{"formula": "Ti6BTe2", "sg": "P-62m", "xc": "r²SCAN", "interband ε2 (0.5 eV)": 53, "interband ε2 (0.75 eV)": 46, "interband ε2 (1 eV)": 39, "interband ε2 (1.25 eV)": 33, "interband ε2 (1.5 eV)": 30, "interband ε2 (2 eV)": 21}